Computed values

| formula | space group | case | theory | remark | Fermi-contact hyperfine coupling a for silicon-29 [MHz] | axial component b of the ²⁹Si hyperfine tensor (A∥ = a + 2b) [MHz] |
|---|---|---|---|---|---|---|
| diamond cubic Si | Fd-3m | C on Si's site next to S on Si's site, charge +1, spin 1/2, about C3v symmetry, nucleus: Si with 1 C at 1.91 Å and 3 Si at 2.37 to 2.41 Å, 1.91 Å from the atom with the most spin, mean of 3 alike | PBEsol on HSE06 geometries | sensitive to the k-mesh; rough, as it's sensitive to the k-mesh; the isotropic part lacks core polarization | 6.56 | -0.49 |
| 4H-silicon carbide | - | aluminum substituting for silicon, 4H polytype, charge 0, spin 1/2, on the hexagonal site of Si, about C1 symmetry, nucleus: Si with 4 C at 1.86 to 1.90 Å, 4.83 Å from the atom with the most spin | DD-PBE0 on HSE06 geometries | the cell is far too small for this state; sensitive to the k-mesh; the isotropic part lacks core polarization | 9.62 | -1.57 |
| α-quartz silica | - | gallium substituting for silicon, charge 0, spin 1/2, about C1 symmetry, nucleus: Si with 4 O at 1.60 to 1.62 Å, 4.06 Å from the atom with the most spin | PBEsol on HSE06 geometries | HSE06, which gave the structure, may spread the hole too far; the isotropic part lacks core polarization | 6.55 | -0.44 |
| beta-Si3N4 | P63/m | interstitial C, charge +1, spin 1/2, about C1 symmetry, nucleus: Si with 4 N at 1.70 to 1.73 Å, 2.54 Å from the atom with the most spin | r²SCAN on HSE06 geometries | the isotropic part lacks core polarization | -85.2 | -5.40 |